Computed values

crystal, symmetry, method, B0 [GPa]
Li3Mg4Al2, P-3m1, r²SCAN, 40